First-principles data

According to PBEsol, Re_{Si} in chalcopyrite CdSiAs₂ (1 of 8 replaced) has a lattice parameter a of 5.887 Å, a c of 11.02 Å, a ⟨d⟩ from the doped site to its 4 NNs of 2.362 Å and a change in average atomic volume of 0.489 %.

At the HSE06+D3(BJ) level, Te_{Se} (site 1 of 7) in ZrSn₃SSe₇ (P1, No. 1) (1 of 14 replaced) shows a calculated E_gap (HOMO-LUMO) of 0.000 eV.

According to LDA, the CaNiSiGe₂(100) surface (I4mm, No. 107) (8.4 Å slab) (remark: doubtful: it includes the strain energy of another functional's geometry) has a surface formation energy of 1.1 J/m².

According to HSE06, the CaAuBiSe₃(010) surface (P2₁/m, No. 11) (6.0 Å slab) has an ionisation energy of 5.5 eV.

According to r2SCAN+D3(BJ), a sheet of ScClI2 (C2/m) (1 layer) has a nearest-neighbor distance averaged over all atoms of 2.690 Å, a thickness d from the bottommost to the topmost atom of 3.410 Å, a lattice parameter a of 7.167 Å and a lattice parameter b of 11.75 Å.

At the HSE03 level, V_{P}× in ordered GaP₀.₂₅As₀.₇₅ (Amm2, No. 38) (simulation box of 32 atoms) (remark: doubtful) shows a total magnetic moment per cell of 0.500 Bohr magnetons and a maximum local spin moment of 0.084 Bohr magnetons.

At the MACE-MPA-0 (machine-learned potential) level, SrLaCu₂Sb₂ (P3̄m1, No. 164) shows a B_0 of 52 GPa.

At the PET-OMat-S (machine-learned potential) level, ScCoH₃ (Cmcm, No. 63) shows an E_form of -0.5 eV/atom.

At the r2SCAN level, the Ag₈In₂Sn(001) surface (C2/m, No. 12) (12.7 Å slab) shows a density of states N(E) averaged over approximately E_F ± 0.2 eV of 0.332 states/eV per atom.

At the PBEsol level, HfTi₂MoN₄ (P2/m, No. 10) shows a density of states N(E) averaged over approximately E_F ± 0.4 eV of 0.451 states/eV per atom.

According to HSE12, the ZnBr₂(110) surface (I4̄2d, No. 122) (10.2 Å slab) has a calculated E_g of 4.8 eV.

At the LDA level, a film with its surfaces parallel to the (010) planes of Zr₂O (thickness ≈ 8 Å, Hf substituted for the outermost Zr) shows a density of states N(E) averaged over approximately E_F ± 0.2 eV of 1.008 states/eV per atom.

At the HISS level, Pt_{Au} (8-fold site) in Mg₄Au₃Bi (R3̄m, No. 166) (x_Pt = 16.7%) shows a density of states N(E) averaged over approximately E_F ± 0.4 eV of 0.246 states/eV per atom.

At the HSE06 level, the Ag₂SnS₂Te(100) surface (Cmc2₁, No. 36) (6.1 Å slab) shows a surface formation energy of 0.1 J/m².

At the PBEsol level, W₄Ru₃Co (Fmmm, No. 69) shows a density of states N(E) averaged over approximately E_F ± 0.4 eV of 0.884 states/eV per atom.

According to PET-OMat-S+D3(BJ) (machine-learned potential), P_{As} (site 1 of 3) in SbAs₃Te₆ (P2₁/m, No. 11) (1 of 12 replaced) has a substitution energy of 0.4 eV.